formula	space group	system	theory	result
Na₃Fe₅O₈	P-4	-	r2SCAN+U	density 3.84 g/cm^3; decomposition energy (negative if stable) 33 meV atom⁻¹
Be₃As₂	P4₂/nmc	-	r2SCAN	density 3.96 g/cm^3; E_coh 3.60 eV per atom
PaPS	Cmmm	no spin	r2SCAN+rVV10	density 8.46 g/cm^3; E_coh 6.04 eV per atom; Fermi-level density of states 0.93 per eV per atom
Pb₂ZrTiO₆	P4mm	-	r2SCAN+rVV10	density 7.95 g/cm^3; decomposition energy (negative if stable) 18 meV atom⁻¹; E_coh 6.10 eV per atom
RbCo2F7	P4/mbm	-	r2SCAN	density 3.91 g/cm^3; decomposition energy (negative if stable) 30 meV atom⁻¹; E_coh 3.99 eV per atom
Sr₄NiCo₂O₉	C2/m	-	r2SCAN	density 5.47 g/cm^3; decomposition energy (negative if stable) 68 meV atom⁻¹; E_coh 5.06 eV per atom; Fermi-level density of states 0.16 per eV per atom
Si2H6S	P42nm	-	r2SCAN+D4	density 1.12 g/cm^3; decomposition energy (negative if stable) 13 meV atom⁻¹
Cs₃Mn₂Fe₄As₆	Immm	-	PBE	density 5.35 g/cm^3; decomposition energy (negative if stable) -4 meV atom⁻¹; E_coh 3.48 eV per atom; Fermi-level density of states 0.61 per eV per atom
TiMn₆Ge₆	P6/mmm	-	r2SCAN	density 7.47 g/cm^3; decomposition energy (negative if stable) 31 meV atom⁻¹; E_coh 3.86 eV per atom; Fermi-level density of states 0.30 per eV per atom
NpPdSn	P-62m	-	PBE	density 11.32 g/cm^3; decomposition energy (negative if stable) 79 meV atom⁻¹; E_coh 4.36 eV per atom; Fermi-level density of states 1.05 per eV per atom
Cd2Mn5Fe2S10	P1	-	r2SCAN+rVV10	density 3.75 g/cm^3; E_coh 4.04 eV per atom
Rb₂CrO₃	C2/m	-	r2SCAN+U	density 3.89 g/cm^3
La₂PtCuSb₄	I-42m	ISPIN = 1	r2SCAN	density 8.23 g/cm^3; E_coh 4.32 eV per atom; Fermi-level density of states 0.40 per eV per atom
(PBrCl₃)(I₃)	P2₁/m	-	r2SCAN+D4	density 3.27 g/cm^3; decomposition energy (negative if stable) 38 meV atom⁻¹
CaCuAlP₂	P3m1	-	r2SCAN+rVV10	density 3.50 g/cm^3; decomposition energy (negative if stable) 39 meV atom⁻¹; E_coh 4.29 eV per atom
ZrCo₄Si₂	P4₂/mnm	-	r2SCAN	density 7.19 g/cm^3; decomposition energy (negative if stable) 53 meV atom⁻¹; E_coh 5.33 eV per atom; Fermi-level density of states 0.71 per eV per atom